First-principles data

When the cleavage of the B–O bond in the borosilicate glass model cluster BF2–OSi(OH)3 by aqueous F⁻ (3 further explicit waters, etchant at 1 mol/L, associative path) is calculated with DLPNO-CCSD(T)/CBS//B3LYP-D4 plus ωB97M-V/SMD solvation (remark: this method missed its lab check; the vibrations don't confirm a saddle), the Gibbs energy barrier at 25 °C (largest rise from the reactants or any minimum reached first, even off the path) is 98.8 kJ/mol and the log10 of the Eyring rate per bond in s⁻¹ (25 °C, 1 mol/L of etchant) is -4.5.
We ran PBE0-D3(BJ)/SMD//B3LYP-D4 on the aqueous cleavage of the Si-Si bond of SiH(OSiH3)(SiH3)-SiH3 (a cluster model of silicon's native oxide) by water (helped by H3PO4) (3 further explicit waters, etchant at 1 mol/L, associative path) (remark: this method missed its lab check) and found that its Gibbs energy barrier at 25 °C (largest rise from the reactants or any minimum reached first) is 122.2 kJ/mol and its log10 of the Eyring rate per bond in s⁻¹ (25 °C, 1 mol/L of etchant) is -8.6.